Simulation summary

Calculations on the aqueous conversion of [Hf(C6H4O2)(OH)3(H2O)]⁻ (distorted octahedral, singlet, ligand bound by 2 phenolic O) to [Hf(C6H4O2)(OH)3(H2O)2]⁻ (pentagonal bipyramidal, singlet, ligand bound by 2 phenolic O) (balanced by liquid water; ligand, in any protonation state: catecholate) with LC-ωPBE-D3(BJ)/SMD//B3LYP-D4 with no outer waters (remark: not checked against measurements) yield a standard Gibbs energy change at 25 °C of 27.6 kJ/mol. With LC-ωPBE-D3(BJ)/SMD//B3LYP-D4 with no outer waters, we obtain for the aqueous conversion of [NiCl(OH)(H2O)4] (octahedral, triplet) to [NiCl(OH)(H2O)3] (square pyramidal, triplet) (liquid water as the balancing species) (remark: not checked against measurements) a standard Gibbs energy change at 25 °C of 6.9 kJ/mol. With r2SCAN-D4/SMD//B3LYP-D4 with no outer waters, we obtain for the aqueous conversion of [Co(C4H13N3)(H2O)3]²⁺ (octahedral, quartet, ligand bound by 3 amine N) to [Co(C4H13N3)(H2O)3]²⁺ (octahedral, doublet, ligand bound by 3 amine N) (ligand, in any protonation state: diethylenetriamine) (remark: not checked against measurements) a standard Gibbs energy change at 25 °C of 8.6 kJ/mol. Calculations on the aqueous conversion of [Zn(C3H2O4)(OH)(H2O)3]⁻ (distorted trigonal bipyramidal, singlet, ligand bound by 1 carboxyl O) to [Zn(C3H2O4)(OH)(H2O)2]⁻ (tetrahedral, singlet, ligand bound by 1 carboxyl O) (balanced by liquid water; ligand, in any protonation state: malonate) with LC-ωPBE-D3(BJ)/SMD//B3LYP-D4 with no outer waters (remark: not checked against measurements) yield a standard Gibbs energy change at 25 °C of -13.5 kJ/mol. With LC-ωPBE-D3(BJ)/SMD//B3LYP-D4 with no outer waters, we obtain for the aqueous conversion of [Hf(H3SiO4)2(OH)2(H2O)2] (octahedral, singlet, ligand bound by 2 O, protonated at O ×6) to [Hf(H3SiO4)2(OH)2(H2O)3] (pentagonal bipyramidal, singlet, ligand bound by 2 O, protonated at O ×6) (balanced by liquid water; ligand, in any protonation state: silicate) (remark: not checked against measurements) a standard Gibbs energy change at 25 °C of 30.8 kJ/mol. Calculations on the aqueous conversion of [In(C2H6O2)(H2O)5]³⁺ (octahedral, singlet, ligand bound by 1 alcohol OH, protonated at alcohol O and coordinated alcohol O) to [In(C2H6O2)(H2O)7]³⁺ (square antiprismatic, singlet, ligand bound by 1 alcohol OH, protonated at alcohol O and coordinated alcohol O) (balanced by liquid water; ligand, in any protonation state: ethylene glycol) with ωB97M-V/SMD//B3LYP-D4 with no outer waters (remark: not checked against measurements) yield a standard Gibbs energy change at 25 °C of 24.8 kJ/mol. With r2SCAN-D4/SMD//B3LYP-D4 with no outer waters, we obtain for the aqueous conversion of [Ce(C2H4NO2)(H2O)7]²⁺ (tricapped trigonal prismatic, doublet, ligand bound by 2 carboxyl O) to [Ce(C2H4NO2)(H2O)7]²⁺ (square antiprismatic, doublet, ligand bound by 1 carboxyl O) (ligand, in any protonation state: glycinate) (remark: not checked against measurements; Ce's f orbital was held fixed, which can move it by several kJ/mol) a standard Gibbs energy change at 25 °C of -2.8 kJ/mol. Calculations on the aqueous conversion of [Ce(C2O4)(H2O)6]²⁺ (square antiprismatic, singlet, ligand bound by 2 carboxyl O) to [Ce(C2HO4)(OH)(H2O)6]²⁺ (dodecahedral, singlet, ligand bound by 1 carboxyl O, protonated at carboxyl O) (balanced by liquid water; ligand, in any protonation state: oxalate) with r2SCAN-D4/SMD//B3LYP-D4 with no outer waters (remark: not checked against measurements) yield a standard Gibbs energy change at 25 °C of 22.2 kJ/mol.